First-principles data

Task: estimate the ωB97X-D3(BJ) result for gaseous FeI⁻ (quintet, anion of: iron monoiodide).
Answer: Fe–I interatomic distance 2.624 Å